Computed values

According to TPSS, rhombohedral Al₂Cu₄Pt (R3m, No. 160) (+1.6% [0001] uniaxial strain) has a density of states within about 0.2 eV of the Fermi level of 0.333 states/eV per atom.